{"compound": "the gas-phase dissociative ionization e⁻ + BMe2(NHtBu) → BMe2⁺ + NHtBu + 2 e⁻", "method": "ωB97M-V//ωB97X-D3(BJ)", "remark": "not checked against measurements", "0 K thermochemical threshold energy [eV]": 11.43}
{"compound": "a 4-layer stack of WSe2 in AbA CaC AbA BaB stacking", "system": "sites lettered from the bottom, anions in capitals", "method": "rev-vdW-DF2", "remark": "not checked against measurements", "unit-cell parameter frozen at the single-layer value [angstrom]": 3.299, "Eb per interface [meV/Å²]": 22.65, "potential step (top vacuum minus bottom vacuum) [mV]": -0.1, "2D sheet polarization normal to the plane (positive toward the top) [pC/m]": -0.001}
{"compound": "hexagonal BN", "system": "silicon at the nitrogen position", "method": "DD-RSH-CAM", "remark": "this method missed its lab check on levels", "full width at half maximum of the emission band at 300 K for electron capture at charge 0 [eV]": 0.62}
{"compound": "bare TiN(100)", "system": "reaction MoCp2H2 → MoH2(C5H5)* + C5H5* (MoCp2H2 = bis(cyclopentadienyl)dihydridomolybdenum), 1.16 nm² cell, gas at 10 Pa", "method": "transition-state theory on rev-vdW-DF2//r²SCAN+rVV10", "remark": "this method missed its lab check on sticking probabilities; a higher saddle may lie on the way; crowded by its periodic images", "log10 of the rate constant of the reverse reaction in s⁻¹ at 250 °C": 10.5}
{"compound": "the bcc Mo(110) / fcc Rh(111) junction", "system": "listed from the bottom up, matched at 5:6 surface cells, strained by up to 2.2%, each crystal's close-packed rows turned from the last one's by 19°", "method": "DFT (PBEsol)", "remark": "the same calculation in r2SCAN missed its lab check; an idealized interface", "work of adhesion between bottom Mo and top Rh [J m⁻²]": 5.08}
{"compound": "gaseous FeO", "system": "name: iron monoxide", "method": "binary-encounter-Bethe (BEB) theory on Hartree-Fock orbitals with an ωB97M-V threshold", "remark": "not checked against measurements; its ionization threshold is unsure; Hartree-Fock's electronic state may differ from DFT's", "maximum total electron-impact ionization cross section [Å²]": 4.59, "electron energy at the peak of the ionisation cross section [eV]": 89}
{"compound": "Rh", "space_group": "Fm3̄m, #225", "system": "unsupported 1.76-nm-thick nanosheet with (111) faces, made, 8 atomic layers thick, top surface covered by an ordered nitrogen overlayer at 8 atoms nm⁻², T = 300 K, current ∥ [12̄1]", "method": "RPBE on rescaled r²SCAN geometries", "remark": "not checked against measurements; functionals differ widely on its moments", "width-normalized ballistic conductance at ΔEF = -0.2 eV [G₀/nm]": 36.5, "width-normalized ballistic conductance at ΔEF = -0.1 eV [G₀/nm]": 36.8, "width-normalized ballistic conductance at ΔEF = +0.1 eV [G₀/nm]": 34.2, "width-normalized ballistic conductance at ΔEF = +0.2 eV [G₀/nm]": 33.3}
{"compound": "a-InGaO (In:Ga = 3:1)", "system": "In atom (with a share of the trapped electrons; neighbours O at 2.20, 2.22, 2.32 and 2.45 Å; nearest metal In at 3.05 Å; 3.1 Å from the defect) at interstitial H (charge -1; as a hydroxyl; nearest metals In at 2.6 Å, Ga at 2.6 Å, In at 2.8 Å, In at 2.8 Å and In at 3.1 Å)", "method": "r²SCAN ΔSCF", "remark": "not checked against measurements; a learned potential made the glass; it may ionize in a larger cell; metals trap two of the electrons, and in HSE06 such forms are almost never as stable as charge +1; includes a lasting rearrangement of the glass; without the cell's charged background, about 0.2 eV higher per unit of positive charge", "In 3d chemical shift in binding energy, referenced to the average of all In sites in the defect-free film [eV]": -0.71}
{"compound": "gas-phase dissociation MoCp(allyl) → MoCp + allyl", "method": "r²SCAN-D4//ωB97X-D3(BJ)", "remark": "not checked against measurements; a ground state's spin is unsure", "bond dissociation energy D_0 [eV]": 3.43}
{"compound": "gas-phase dissociation NMe2Pr → nPr + NMe2", "system": "parent molecule: N,N-dimethylpropylamine", "method": "B2GP-PLYP-D3(BJ)//ωB97X-D3(BJ)", "remark": "not checked against measurements", "bond dissociation energy D_0 [eV]": 3.20}
{"compound": "uncovered (0001) face of ruthenium", "system": "band of the skeletal bend at B bonded to two F and Ru (mixed with the skeletal bend at Ru bonded to B and 9 Ru; the lower in wavenumber of 2 such; one mode per cell) at the reacting site before the step F* + BF2* → BF3 (earlier: BF3 dissociates at its bond to F), 1.0 nm² supercell", "method": "r²SCAN+rVV10", "remark": "such values missed their lab check in r2SCAN+rVV10", "harmonic frequency [cm⁻¹]": 428}
{"compound": "a-SiO₂ slab with 4.1 surface OH per nm²", "system": "reaction O-[C5H15N2Si]* + Ru(EtCp)2 → O-Ru(EtCp)* + [C5H15N2Si]EtCp (Ru(EtCp)2 = bis(ethylcyclopentadienyl)ruthenium) at a full inhibitor layer of tris(dimethylamino)(methyl)silane (bound by SiMe(NMe2)3 + H* → SiC5H15N2* + C2H7N; 1.4 per nm²), 1.45 nm² supercell, gas pressure 10 Pa", "method": "transition-state theory on HSE06-D3(BJ)//r²SCAN+rVV10", "remark": "not checked against measurements; from a constrained structure, not a true saddle; one patch of a glass that a learned potential made; the final products' energy is unknown; the slab has a lower form; with estimated vibrations", "log10 of the net rate per site in s⁻¹ at 150 °C, ignoring competing reactions": -54.6, "log10 of the net rate per site in s⁻¹ at 250 °C, ignoring competing reactions": -44.8, "log10 of the net rate per site in s⁻¹ at 350 °C, ignoring competing reactions": -38.1}
{"compound": "a shorted capacitor of tetragonal (P4mm) PbTiO3 (001) between Pt(001) electrodes", "system": "17 cation planes thick, ending in TiO2, fcc Pt strained to fit the film, abrupt single-domain model, with Hf in place of all the outermost cations at its top interface, polarized toward the top interface", "method": "r²SCAN+rVV10", "remark": "not checked against measurements", "P⊥(mid-film)/P⊥(bulk) [%]": 109}
{"compound": "Co", "space_group": "P63/mmc", "system": "cleavage through a sheet of Y on Co sites in the (0001) plane, 4.78 Y per nm² or 1 per 4 primitive cells of the plane, neutral cell, cut between atomic planes 1.98 Å apart", "method": "r²SCAN+rVV10 on rescaled PBEsol geometries", "remark": "not checked against measurements", "change in the work of rigid separation from the pure host value, per yttrium atom [eV]": -0.87, "maximum traction under rigid separation (estimated at the PBEsol peak-traction opening) [GPa]": 28.6, "peak traction change Δσ_max/σ_max,0 relative to the pure crystal (estimated at the PBEsol peak opening) [%]": -22.3}
{"compound": "adsorbed N(CH₃)₂ on the (110) surface of molybdenum", "system": "1.12 nm² surface supercell", "method": "RPBE//rev-vdW-DF2", "remark": "the surface itself rearranges; a forced packing, past saturation", "adsorbate formation energy, averaged over all adsorbates at 7.1/nm², with respect to CH₄(g), NH₃(g) and H₂(g) [eV]": 3.75}
{"compound": "a-InGaZnO₄ model prepared by cooling at 3 K/ps", "system": "O atom (bonded to 1 In, 1 Ga and 1 Zn; 2.77 Å from the defect) at an O vacancy holding one H (charge +1; as H on metal; the missing O was bonded to 2 In and 1 Zn; nearest metals Zn at 1.8 Å, In at 2.1 Å, In at 2.1 Å, Ga at 3.3 Å and Zn at 3.5 Å)", "method": "HSE06 on r²SCAN geometries", "remark": "such values missed their lab check; a learned potential made the glass", "oxygen-17 quadrupolar coupling C_Q [MHz]": 4.59}